DFT results

Q: What does r2SCAN meta-GGA give for Co substituting for Sc at the Σ5 (310)[001] symmetric tilt grain boundary in L12 Al3Sc (0.95 solute atoms per nm²)?
A: The minimum Co–Al separation is 2.30 Å, the minimum Co–Sc separation is 2.59 Å and the expansion normal to the boundary relative to the clean boundary is -0.04 Å.